Calculated properties

| Formula | Functional | Remark | Result |
|---|---|---|---|
| the reaction Mo(NH2)F* → Mo(NH)F* + H* on Mo/N-terminated β-Mo2N(001) | r²SCAN+rVV10//rev-vdW-DF2 | the same calculation in rev-vdW-DF2 missed its lab check; the program warned about an electronic state | activation energy (E$_a$) relative to the adsorbed reactant state 1.14 eV |
| dissociation of Mo(CH$_3$C(CH$_2$)(CH$_3$)N)* into Mo* and CH$_3$C(CH$_2$)(CH$_3$)N* on Si-terminated Mo$_5$Si$_3$(110) | optB88-vdW//rev-vdW-DF2 | the same calculation in rev-vdW-DF2 missed its lab check | activation energy (E$_a$) relative to the adsorbed reactant state 0.92 eV |
| the reaction SiHCl2* → SiHCl* + Cl* on Mo(321) | optB88-vdW//rev-vdW-DF2 | the same calculation in rev-vdW-DF2 missed its lab check | activation energy (E$_a$) relative to the adsorbed reactant state 0.04 eV |
| decomposition of surface-bound HCOO to surface-bound CO$_2$ and hydrogen adatom on Ru(10$\bar{1}$5) | optB88-vdW//rev-vdW-DF2 | the same calculation in rev-vdW-DF2 missed its lab check | activation energy (E$_a$) relative to the adsorbed reactant state 1.22 eV |
| reaction Ir(CH2CHCHCH2)(Cp)* → Ir(CH2CHCHCH2)* + (Cp)* on Ir(111) | r²SCAN+rVV10//rev-vdW-DF2 | the same calculation in rev-vdW-DF2 missed its lab check; the saddle is mainly another motion than the bond's breaking | activation energy (E$_a$) relative to the adsorbed reactant state 0.62 eV; energy of the activated complex relative to the reactant in the gas phase -0.71 eV |
| the reaction ScCpCl* → Sc(Cp)* + Cl* on Al/Sc-terminated Al3Sc(111) | r²SCAN+rVV10//rev-vdW-DF2 | the same calculation in rev-vdW-DF2 missed its lab check; the saddle has no imaginary mode on a rigid slab | activation energy (E$_a$) relative to the adsorbed reactant state 0.76 eV |
| reaction Mo((CH3)3CN)(N(CH3)2)* → Mo((CH3)3CN)* + N(CH3)2* on Si-terminated tetragonal MoSi2(112) | rev-vdW-DF2 | this method missed its lab check; only an estimate, as no saddle converged | activation energy (E$_a$) relative to the adsorbed reactant state 0.79 eV |
| dissociation step *SiH$_3$CH$_3$ → *CH$_3$ + *SiH$_3$ on the (100) facet of CoSi terminated by both Co and Si | optB88-vdW//rev-vdW-DF2 | the same calculation in rev-vdW-DF2 missed its lab check; it probably has a faster way to split | activation energy (E$_a$) relative to the adsorbed reactant state 0.85 eV; energy of the activated complex relative to the reactant in the gas phase -0.26 eV |